Computed values

r²SCAN run on Ca5LaAu2 (Pmc21) finished: net magnetization = 0.13 μB per atom
r2SCAN+U+rVV10 run on BaY2NiO5 (Immm) finished: ρ = 6.17 g/cc, E_compound − E_competing phases = 9 meV per atom